Computed values

compound; symmetry; functional; remark; ΔH_f [eV atom⁻¹]
Rh₂FeTa₃; P4/mmm, tetragonal; LAK; doubtful: it includes the strain energy of another functional's geometry; -0.1